DFT results

the Σ3 (110) twist grain boundary in fcc Au by RPBE (remark: not checked against measurements) → separation work 0.94 J/m²